PBEsol gives the Co-Pd compound CoPd5 [Cmmm, #65] a longitudinal wave velocity of the polycrystalline aggregate of 5.128 km/s, a polycrystalline shear wave velocity of 2.560 km/s and a Debye temperature from elastic constants of 354.7 K.

PET-OMat-S (machine-learned potential) predicts that the Zr-Au-Zn compound ZrAuZn2 [F-43m, #216] has a longitudinal wave velocity of the polycrystalline aggregate of 3.805 km/s, a polycrystalline shear wave velocity of 1.552 km/s and a Debye temperature from elastic constants of 201.9 K.